Within HSE06-D3//r²SCAN+rVV10, acetylacetone (enol) adsorbed on hydroxylated wurtzite ZnO(0001), with 5.6 bridging OH per nm² (coverage 0.92 per nm², reacted: split into C5H7O2 (on Zn) and H (on O), 1 O-H bond opened) (remark: not checked against measurements; the slab has an unscreened polarization field; other products may be lower) is found to have an energy of reactive adsorption from the gas phase, negative for exothermic adsorption of -2.22 eV. Zinc incorporated on the gallium sublattice in zinc-blende gallium monoarsenide [F4̄3m] (charge -1, atom: Ga with 4 As at 2.43 to 2.47 Å, 4.0 Å from the defect) was studied in r²SCAN ΔSCF (remark: such values missed their lab check, which had only other elements; one k-point can split like atoms by about 0.3 eV), where its ΔBE(Ga 2p) vs. defect-free bulk equals -0.28 eV, its initial-state contribution to the Ga 2p core-level shift relative to the perfect crystal equals -0.28 eV and its final-state term of the Ga 2p CLS (referenced to the defect-free bulk) equals 0.00 eV. An In atom (neighbours O at 2.07, 2.11, 2.20, 2.21, 2.26 and 2.32 Å; nearest metal Ga at 2.94 Å; 3.72 Å from the defect) at an O vacancy (charge +1; the missing O was bonded to 2 Ga and 1 Zn; nearest metals Ga at 1.5 Å, Ga at 1.6 Å, Zn at 3.0 Å, Zn at 3.1 Å and Zn at 3.5 Å) in In-Ga-Zn oxide (amorphous, 1:3:6 metal atomic ratio) was studied in DFT (r2SCAN) (remark: a learned potential made the glass; this form is never the stable one in HSE06), where its local s spin magnetization inside the PAW sphere equals 0.002 electrons, its p-electron spin moment of the atom within its PAW sphere equals 0.001 electrons and its atomic d spin population ρd within the PAW radius equals 0.000 electrons. A defect pair of boron on a lattice site and the vacancy in diamond cubic elemental silicon (charge -1, spin 1, about C3v symmetry, nucleus: Si with 4 Si at 2.36 to 2.37 Å, 2.37 Å from the atom with the most spin, mean of 6 alike) was studied in r²SCAN on HSE06 geometries, where its local spin population from Voronoi analysis equals 0.044 electrons. The reaction Si-Si + H2O → Si-OH + H-Si of one molecule with one Si-Si bond in amorphous Si₄₄O₆₆ cell representing SiOₓ at x = 1.5 (lowest of all such bonds tested) was studied in r²SCAN on r²SCAN+rVV10 geometries (remark: barely checked against measurements; the glass is a bond-switching model; probably about 0.2 eV too low, to judge by coupled cluster on molecules), where its TS energy (relative to the isolated molecule and bare glass) equals 1.18 eV. Within transition-state theory on rev-vdW-DF2//r²SCAN+rVV10 (no better than guessing on published processes), the initial uptake of MoCl5 after the inhibitor aniline (100 Pa; a full layer wherever it stays) on bare Mo(110) versus α-cristobalite SiO2(101) with 4.9 single silanols per nm² (P_prec = 10 Pa) (remark: this method missed its lab check on sticking probabilities; first steps on ideal surfaces, not a film's selectivity; this approach missed its lab check on selectivity; uptake on hydroxylated cristobalite may be too high) is found to have a log10 of the uptake rate on Mo(110) over that on hydroxylated cristobalite (400 °C) of -3.2 and a log10 of the uptake rate on Mo(110) over that on hydroxylated cristobalite (550 °C) of -2.8. An O atom (bonded to 4 Zn; 3.57 Å from the defect) (the higher in coupling of 2 such) at an O vacancy (charge 0; the missing O was bonded to 4 Zn; nearest metals Zn at 1.5 Å, Zn at 1.7 Å, Zn at 2.0 Å, Zn at 2.1 Å and Zn at 2.8 Å) in amorphous Ga-Zn oxide (Ga:Zn = 1:5) was studied in HSE06 on r²SCAN geometries (remark: such values missed their lab check; a learned potential made the glass), where its ¹⁷O quadrupolar coupling constant C_Q equals 0.91 MHz. Within DFT (r2SCAN), an O atom (neighbours In at 2.09 Å (which has 5 O), In at 2.16 Å (6 O), In at 2.19 Å (6 O); 3.59 Å from the defect) at an O vacancy (charge +2; the missing O was bonded to 2 In and 1 Ga; nearest metals Ga at 2.4 Å, In at 2.6 Å, Ga at 3.2 Å, In at 3.3 Å and Zn at 3.4 Å) in In-Ga-Zn oxide (amorphous, 3:1:2 metal atomic ratio) (remark: not checked against measurements; a learned potential made the glass; without the cell's charged background, about 0.2 eV higher per unit of positive charge; with the core hole its sign may differ) is found to have an initial-state O 1s binding energy relative to the average for oxygen in the defect-free film of 0.01 eV and an O 1s BE shift (initial state only, same atom, defective minus pristine) of 0.47 eV. Within ωB97X-D3(BJ), gaseous In(CH3O)Cl2 is found to have a μ_tot of 1.52 D. Within transition-state theory with Eckart tunneling on r²SCAN-D4//ωB97X-D3(BJ), the gas-phase protolysis MoCp(CO)2(NO) + CH3OH → Mo(CH3O)(CO)2(NO) + CpH (remark: the same calculation in ωB97M-V missed its lab check on rates) is found to have a log10 rate constant (cm3 molecule-1 s-1, 100 °C, high-P limit) of -29.0, a log10 rate constant (cm3 molecule-1 s-1, 200 °C, high-P limit) of -26.0, a log10 rate constant (cm3 molecule-1 s-1, 300 °C, high-P limit) of -24.0 and a log10 rate constant (cm3 molecule-1 s-1, 400 °C, high-P limit) of -22.5. Within r²SCAN+rVV10, Ta,N-codoped monoclinic ZrO₂ (P21/c) with Ta on 12.5% of cation sites and N on 6.25% of anion sites (cell and ions relaxed to zero stress, single Zr₂₈Ta₄O₆₀N₄ SQS cell) is found to have a theoretical density of 6.418 g cm⁻³ and an effective polar phonon wavenumber of 350 cm⁻¹. Within ωB97M-V//ωB97X-D3(BJ), the gas-phase dissociative electron attachment e⁻ + ZrCl3(dmp) → ZrCl3⁻ + dmp (dmp: 3-dimethylaminopropyl) (remark: not checked against measurements; a ground state's spin is unsure) is found to have a thermodynamic threshold (T = 0 K) of 2.35 eV. C on N's site in wurtzite AlN [P63mc] (charge 0, spin 1/2, about Cs symmetry, nucleus: N with 4 Al at 1.89 to 1.92 Å, 3.01 Å from the atom with the most spin, mean of 2 alike) was studied in PBEsol on HSE06 geometries, where its a_iso(¹⁴N) equals 3.96 MHz, its b(¹⁴N) in A∥ = a + 2b equals 3.06 MHz, its ¹⁴N quadrupole coupling constant e²qQ/h equals 0.31 MHz and its local spin population from Voronoi analysis equals 0.058 electrons. Within harmonic transition-state theory on r²SCAN+rVV10//rev-vdW-DF2, the surface reaction CH₃NCH₂* → CH₃NCH* + H* on the Si-terminated IrSi(011) surface (axes b < a < c) (remark: the same calculation in rev-vdW-DF2 missed its lab check on barriers) is found to have a log10 k_fwd (s⁻¹) at 200 °C of 9.9, a log10 k_fwd (s⁻¹) at 300 °C of 10.4, a log10 k_fwd (s⁻¹) at 400 °C of 10.8, a log10 of the site-normalized backward rate constant in s⁻¹ at unit coverages, 300 °C of 6.1 and a log10 of the reactive sticking probability at 300 °C of 0.0. Within r²SCAN-D4/SMD//B3LYP-D4, the aqueous acid etch step on an oxidized Hf nitride surface (cluster Hf(OH)₃-NH₂, Hf-N bond hydrolyzed with H₃O⁺) (1 M etchant, +3 explicit H2O, hydrolytic cleavage) (remark: this method missed its lab check; the metal has fewer neighbors than in many solids, so may react far more easily than its film; the metal may hold too few waters; ωB97M-V's barriers on metals are below measured ones) is found to have an activation free energy at 25 °C (largest rise from the reactants or any earlier minimum) of 46.1 kJ/mol and a log10 k (Eyring, per bond, k in s⁻¹, 25 °C, 1 M etchant) of 4.7. the reaction Sc(cyclo[CCHCHCHCH])* → Sc* + cyclo[CCHCHCHCH]* on Al/Sc-terminated Al3Sc(111) precovered with 13.8 Al per nm² (A = 1.16 nm²) was studied in optB88-vdW//rev-vdW-DF2 (remark: the same calculation in rev-vdW-DF2 missed its lab check on clean surfaces' barriers; DFT didn't follow the whole path), where its activation barrier for the back reaction starting from separately adsorbed products equals 0.46 eV and its coverage-induced shift of the transition-state energy from its clean-surface value, both relative to the gas phase equals 0.72 eV. AlMe2(OiPr) adsorbed on bare rutile SnO2(110) (coverage 0.78 per nm², reacted: split into AlC4H10O (on O and Sn) and CH3 (on O), 1 Al-C bond opened) was studied in r²SCAN+rVV10 (remark: not checked against measurements; electrons probably enter the slab's conduction band, so it's sensitive to the cell and method; depends on the slab's thickness; counts from the monomer, though the vapour can be largely dimers; other products may be lower), where its energy of reactive adsorption from the gas phase, negative for exothermic adsorption equals -4.30 eV. Within harmonic transition-state theory on optB88-vdW//rev-vdW-DF2, the reaction Me-amd* + H2O* → HMe-amd* + OH* on Ru(0001) (HMe-amd: N,N'-dimethylacetamidine, Me-amd: N,N'-dimethylacetamidinate) (remark: the same calculation in rev-vdW-DF2 missed its lab check on barriers) is found to have a log10 of the site-normalized forward rate constant in s⁻¹ at unit coverages, 200 °C of 9.2, a log10 of the site-normalized forward rate constant in s⁻¹ at unit coverages, 300 °C of 9.4, a log10 of the site-normalized forward rate constant in s⁻¹ at unit coverages, 400 °C of 9.5 and a log10 of the site-normalized backward rate constant in s⁻¹ at unit coverages, 300 °C of 10.8. Within rev-vdW-DF2, Si₂H₆ on the Mo/Si-terminated (110) surface of tetragonal MoSi₂ (remark: this method missed its lab check; an adsorbate has partly split) is found to have an adsorption energy E_ads (negative = bound) of -2.16 eV and a formation energy relative to SiH₄(g) and H₂(g) of -2.05 eV. Within DFT (r2SCAN), an O atom (bonded to 1 In and 3 Zn; 3.61 Å from the defect) at interstitial H (charge -1; as a hydroxyl; nearest metals Zn at 2.6 Å, In at 2.7 Å, In at 2.8 Å, Zn at 2.9 Å and Zn at 2.9 Å) in amorphous In-Zn-O with In:Zn = 1:3 (remark: such values missed their lab check; a learned potential made the glass; it may ionize in a larger cell; metals trap two of the electrons, and in HSE06 such forms are almost never as stable as charge +1) is found to have a ¹⁷O quadrupolar coupling constant C_Q of -2.44 MHz and a quadrupolar asymmetry parameter ηQ of 0.70. the reaction Hf(MeCp)(NH2)* → Hf(MeCp)(NH)* + H* on Hf/N-terminated HfN(100) was studied in optB88-vdW//rev-vdW-DF2 (remark: this method puts whole depositions too far uphill; the program warned about an electronic state), where its reaction energy at infinite separation of the adsorbed species equals -0.38 eV. Within PBEsol on HSE06 geometries, Cu on Si's site in zinc-blende SiGe [F-43m] (an ordered alloy, charge -2, spin 1/2, about Cs symmetry, nucleus: Si with 4 Ge at 2.41 Å, 5.88 Å from the atom with the most spin, mean of 2 alike) (remark: the isotropic part lacks core polarization) is found to have a Fermi-contact hyperfine coupling a for silicon-29 of -23.1 MHz and an A_dip(²⁹Si) (A∥ = A_iso + 2A_dip) of -3.97 MHz. SiClN(CH₃)₂(ads) → N(CH₃)₂(ads) + SiCl(ads) on CoSi₂(111) with Si termination was studied in optB88-vdW//rev-vdW-DF2 (remark: the same calculation in rev-vdW-DF2 missed its lab check), where its Ea from the adsorbed reactant equals 0.59 eV. Within r²SCAN+rVV10, one He atom in amorphous C₉₆H₅₄ (a-C:H, [H] = 36 at.%) (at the diffusion bottleneck of one model cell, within a ring of 23 carbon atoms, centred 1.66 Å from the nearest atom of the undistorted glass, with a closest contact of 1.74 Å between He and H) (remark: the glass is a bond-switching model) is found to have a diffusion jump length λ of 2.9 Å, a largest net host-atom displacement for the hop across the barrier of 0.2 Å, a single-hop migration barrier from the shallower site (coarser settings) of 0.19 eV and a single-hop migration barrier from the deeper site (coarser settings) of 0.32 eV.